{"compound": "CaMgAu2Al", "space_group": "F222", "method": "r2SCAN meta-GGA", "density of states within about 0.4 eV of the Fermi level [states/eV per atom]": 0.448}
{"compound": "BaCa2Sr3F6", "space_group": "C2/m", "method": "DFT (PBEsol)", "density of states within about 0.4 eV of the Fermi level [states/eV per atom]": 0.492, "shear modulus (Hill average) [GPa]": 16.49, "Young's modulus (Hill average) [GPa]": 43.60, "highest zone-centre vibration of the computed cell [cm⁻¹]": 308.8, "energy of mixing from BaSrF2 and CaSrF2 in the R-3m structure [meV/atom]": 13.87, "Poisson's ratio (Hill average)": 0.322}
{"compound": "Ir10CoNi", "space_group": "I4/mmm", "method": "r2SCAN meta-GGA", "density of states within about 0.4 eV of the Fermi level [states/eV per atom]": 0.918, "spin polarisation near the Fermi level [%]": -0.07, "largest spin moment on one atom [μB]": 2.121}
{"compound": "LiCa4P3N6", "space_group": "Im-3m", "method": "DFT (PBEsol)", "density of states within about 0.4 eV of the Fermi level [states/eV per atom]": 0.414, "shear modulus (Hill average) [GPa]": 38.28, "Young's modulus (Hill average) [GPa]": 96.86, "elastic constant C11 [GPa]": 121.5, "elastic constant C12 [GPa]": 42.30, "elastic constant C44 [GPa]": 37.43}
{"compound": "Zr3ZnIn2", "space_group": "P4/mmm", "method": "HSE06 hybrid DFT", "density of states within about 0.4 eV of the Fermi level [states/eV per atom]": 0.563}
{"compound": "In4Ga2N3As3", "space_group": "P3m1", "method": "DFT-LDA", "density of states within about 0.4 eV of the Fermi level [states/eV per atom]": 0.135}
{"compound": "Nb3Si2", "space_group": "P4/mbm", "method": "r2SCAN meta-GGA", "density of states within about 0.4 eV of the Fermi level [states/eV per atom]": 0.538}
{"compound": "Fe3Si", "space_group": "I4/mmm", "method": "DFT (PBEsol)", "density of states within about 0.4 eV of the Fermi level [states/eV per atom]": 0.922, "spin polarisation near the Fermi level [%]": 19.25, "highest zone-centre vibration of the computed cell [cm⁻¹]": 368.7, "largest spin moment on one atom [μB]": 2.490, "experimental value": "Fe3Si (D03, Fm-3m): ordered moment 2.3 μB (for Fe, B site, approximate, neutron diffraction)"}
{"compound": "Cd3PbS4", "space_group": "Pm-3m", "method": "DFT (PBEsol)", "density of states within about 0.4 eV of the Fermi level [states/eV per atom]": 0.128, "shear modulus (Hill average) [GPa]": 32.96, "Young's modulus (Hill average) [GPa]": 86.12, "highest zone-centre vibration of the computed cell [cm⁻¹]": 231.6, "Poisson's ratio (Hill average)": 0.306, "longitudinal speed of sound in a polycrystal [km/s]": 4.229}
{"compound": "Ba2SrCu3O6", "space_group": "C2/m", "system": "(100) biaxial strain, ε = +2.4%", "method": "r2SCAN meta-GGA", "remark": "doubtful: the average over energy may be far from the value at the Fermi level itself, and can even change the other way", "density of states within about 0.4 eV of the Fermi level [states/eV per atom]": 0.218}
{"compound": "VSi5C6", "space_group": "P3m1", "method": "r2SCAN meta-GGA", "density of states within about 0.4 eV of the Fermi level [states/eV per atom]": 0.129, "spin polarisation near the Fermi level [%]": 59.87, "largest spin moment on one atom [μB]": 0.782}
{"compound": "Ba6InGaO10", "space_group": "I-42m", "method": "DFT (PBEsol)", "density of states within about 0.4 eV of the Fermi level [states/eV per atom]": 1.051, "highest zone-centre vibration of the computed cell [cm⁻¹]": 617.9}